Computed values

gaseous HfCl2I⁺, singlet, cation of: dichloroiodohafnium
functional: ωB97X-D3(BJ)
net Hirshfeld charge on the Hf atom: 0.96 e
Hirshfeld charge on each Cl atom: -0.04 e
net Hirshfeld charge on the I atom: 0.11 e

gaseous HfF4(SMe2), name: (dimethyl sulfide)tetrafluorohafnium
functional: ωB97X-D3(BJ)
net Hirshfeld charge on the Hf atom: 0.85 e
Hirshfeld charge on each F atom: -0.29 e
Hirshfeld charge on the dimethyl sulfide ligand: 0.29 e

gaseous HfF3(OH)⁻, doublet, anion of: trifluoro(hydroxo)hafnium
functional: ωB97X-D3(BJ)
net Hirshfeld charge on the Hf atom: 0.41 e
Hirshfeld q_min(F): -0.38 e
most positive fluorine Hirshfeld atomic charge: -0.35 e
net Hirshfeld charge of the hydroxide ligand: -0.32 e
net Hirshfeld spin population at the Hf site: 0.92
Hirshfeld spin density on each fluorine atom: 0.02

gaseous HfF4(OMe2)⁻, doublet, anion of: (dimethyl ether)tetrafluorohafnium
functional: ωB97X-D3(BJ)
remark: the ion is at best metastable
net Hirshfeld charge on the Hf atom: 0.39 e
Hirshfeld q_min(F): -0.37 e
most positive fluorine Hirshfeld atomic charge: -0.34 e
Hirshfeld charge on the dimethyl ether ligand: 0.01 e
net Hirshfeld spin population at the Hf site: 0.91
lowest Hirshfeld spin population on a single F atom: 0.01

gaseous Hf(MeCp)2Me(OMe)⁺, doublet, cation of: methoxo(methyl)bis(methylcyclopentadienyl)hafnium
functional: ωB97X-D3(BJ)
net Hirshfeld charge on the Hf atom: 0.62 e
least positive Hirshfeld charge on one methylcyclopentadienyl ligand: 0.14 e
most positive Hirshfeld charge on one methylcyclopentadienyl ligand: 0.15 e
methyl ligand charge (Hirshfeld): 0.23 e
sum of Hirshfeld atomic charges over the OCH3 ligand: -0.15 e
net Hirshfeld spin population at the Hf site: 0.16

gaseous HfCl2(OtBu), name: (tert-butoxo)dichlorohafnium
functional: ωB97X-D3(BJ)
net Hirshfeld charge on the Hf atom: 0.58 e
Hirshfeld charge on each Cl atom: -0.23 e
net Hirshfeld charge on the OtBu ligand: -0.12 e
net Hirshfeld spin population at the Hf site: 0.94
Hirshfeld spin density on each chlorine atom: 0.02
Hirshfeld ρ_spin(OtBu): 0.02

gaseous Hf(OtBu)4⁺, doublet, cation of: tetrakis(tert-butoxo)hafnium
functional: ωB97X-D3(BJ)
net Hirshfeld charge on the Hf atom: 0.86 e
least positive Hirshfeld charge on one tert-butoxo ligand: -0.10 e
most positive Hirshfeld charge on one tert-butoxo ligand: 0.43 e
net Hirshfeld spin population at the Hf site: 0.01
lowest Hirshfeld spin population on one tert-butoxo ligand: 0.00
highest Hirshfeld spin population on one tert-butoxo ligand: 0.96

gaseous HfCl3(NC4H8)⁺, doublet, cation of: trichloro(pyrrolidino)hafnium
functional: ωB97X-D3(BJ)
net Hirshfeld charge on the Hf atom: 0.77 e
Hirshfeld charge on each Cl atom: -0.10 e
Hirshfeld charge on the pyrrolidino ligand: 0.53 e
net Hirshfeld spin population at the Hf site: 0.04
Hirshfeld spin density on each chlorine atom: 0.01
Hirshfeld spin population on the pyrrolidino ligand: 0.94